Calculated properties

| Formula | Symmetry | Case | Functional | Remark | Result |
|---|---|---|---|---|---|
| orthorhombic VMoGe<sub>4</sub> | Pmc2<sub>1</sub> | - | rSCAN | - | density of states within about 0.4 eV of the Fermi level 0.436 states/eV per atom |
| monoclinic ordered TiNiGe<sub>0.5</sub>Si<sub>0.5</sub> | P2<sub>1</sub>/m | +1% biaxial strain in the (010) plane | SCAN | doubtful: the average over energy may be far from the value at the Fermi level itself, and can even change the other way | density of states within about 0.4 eV of the Fermi level 0.485 states/eV per atom |
| trigonal Ir<sub>2</sub>AgCuAl<sub>12</sub> | P3m1 | at 10 GPa | GGA-PBEsol | - | density of states within about 0.4 eV of the Fermi level 0.366 states/eV per atom |
| monoclinic ordered W<sub>0.25</sub>Mo<sub>0.75</sub>Te<sub>2</sub> | Pm | +2% biaxial strain in the (001) plane, other dimensions held | DFT-LDA | - | density of states within about 0.4 eV of the Fermi level 0.365 states/eV per atom |
| hexagonal CaPb<sub>9</sub>Co<sub>2</sub> | P6/mmm | on the lattice of CaMg9Co2 | DFT-LDA | - | density of states within about 0.4 eV of the Fermi level 0.651 states/eV per atom |
| cubic Ca<sub>3</sub>Au<sub>8</sub> | Im-3m | - | DFT-LDA | - | density of states within about 0.4 eV of the Fermi level 0.414 states/eV per atom |
| rhombohedral Ru<sub>3</sub>Fe<sub>3</sub>S<sub>8</sub> | R-3m | - | GGA-PBE | - | density of states within about 0.4 eV of the Fermi level 1.024 states/eV per atom; spin polarisation near the Fermi level -21.16 %; largest spin moment on one atom 1.996 μB |
| trigonal In<sub>6</sub>N<sub>5</sub>P | P3m1 | - | GGA-PBE | doubtful | density of states within about 0.4 eV of the Fermi level 0.062 states/eV per atom |
| W5Ge3 | P63/mcm | - | rev-vdW-DF2 | - | density of states within about 0.4 eV of the Fermi level 0.682 states/eV per atom |
| trigonal ordered NbMoS<sub>2.5</sub>Se<sub>1.5</sub> | P3m1 | +2.4% biaxial strain in the (0001) plane, other dimensions held | r2SCAN+D3(BJ) | doubtful | density of states within about 0.4 eV of the Fermi level 0.373 states/eV per atom |
| monoclinic Hf<sub>2</sub>TiC<sub>3</sub> | P2/m | - | GGA-PBEsol | - | density of states within about 0.4 eV of the Fermi level 0.151 states/eV per atom |
| orthorhombic TiV<sub>2</sub>NbO<sub>8</sub> | Pmmm | at 20 GPa | r²SCAN | - | density of states within about 0.4 eV of the Fermi level 0.361 states/eV per atom; spin polarisation near the Fermi level 86.09 %; largest spin moment on one atom 1.383 μB |
| SrLi9Co2 | P6/mmm | - | DFT-LDA | - | density of states within about 0.4 eV of the Fermi level 0.821 states/eV per atom; spin polarisation near the Fermi level -43.53 %; largest spin moment on one atom 1.138 μB |
| Pt3Pd5Si8 | Pm | - | GGA-PBEsol | - | density of states within about 0.4 eV of the Fermi level 0.253 states/eV per atom |
| La4Mn3RuSi4 | Pmm2 | - | MS2 | - | density of states within about 0.4 eV of the Fermi level 0.626 states/eV per atom; spin polarisation near the Fermi level -44.56 %; largest spin moment on one atom 2.553 μB |
| orthorhombic YBa<sub>2</sub>Cu<sub>3</sub>O<sub>7</sub> | Pmmm | -4.5% biaxial strain in the (010) plane, other dimensions held | DFT-LDA | - | density of states within about 0.4 eV of the Fermi level 0.315 states/eV per atom |
| hexagonal Ta<sub>4</sub>Ru<sub>2</sub>C<sub>3</sub>N<sub>3</sub> | P-62m | on the lattice of Ta4Nb2C3N3 | WC | doubtful | density of states within about 0.4 eV of the Fermi level 0.562 states/eV per atom |
| monoclinic RuCo<sub>2</sub>NiSi<sub>8</sub> | C2/m | at 12 GPa | DFT-LDA | - | density of states within about 0.4 eV of the Fermi level 0.332 states/eV per atom |
| Ba2YCu3O8 | P4/mmm | +0.75% biaxial strain in the (100) plane | AM05 | - | density of states within about 0.4 eV of the Fermi level 0.576 states/eV per atom |
| hexagonal Zr<sub>5</sub>AgSb<sub>3</sub> | P6<sub>3</sub>/mcm | - | WC | - | density of states within about 0.4 eV of the Fermi level 0.658 states/eV per atom |
| face-centered cubic Cu | - | - | GGA-PBE | - | density of states within about 0.4 eV of the Fermi level 0.318 states/eV per atom; highest zone-centre vibration of the computed cell 238.2 cm⁻¹ |
| monoclinic Hf<sub>3</sub>TaTi<sub>2</sub>N<sub>6</sub> | C2/m | -1.5% biaxial strain in the (001) plane | revTPSS | - | density of states within about 0.4 eV of the Fermi level 0.398 states/eV per atom |
| monoclinic ordered Si<sub>2.5</sub>Ge<sub>0.5</sub>P<sub>4</sub> | Pm | - | PBE+D3(BJ) | - | density of states within about 0.4 eV of the Fermi level 0.127 states/eV per atom |
| monoclinic ZrSc<sub>5</sub>N<sub>6</sub> | C2/m | - | SCAN | - | density of states within about 0.4 eV of the Fermi level 0.121 states/eV per atom |